Task: estimate the PET-MAD-S 1.6 (machine-learned potential) result for Hf4Ru (I4/m).
Answer: G_H 44.00 GPa, Young's modulus E in the Hill approximation 116.4 GPa, elastic tensor component C11 169.7 GPa, elastic tensor component C12 69.83 GPa, elastic tensor component C13 78.79 GPa and elastic tensor component C33 194.4 GPa

Task: estimate the DFT (r2SCAN) result for monoclinic LaYSe₄ (No. 12).
Answer: G_H 20.41 GPa, Young's modulus E in the Hill approximation 54.88 GPa, maximum phonon frequency at Γ (simulation cell) 283.1 cm-1, Poisson's ratio from the Hill-averaged bulk and shear moduli 0.344, speed of sound (longitudinal, polycrystalline) 4.040 km/s and polycrystalline transverse sound velocity 1.969 km/s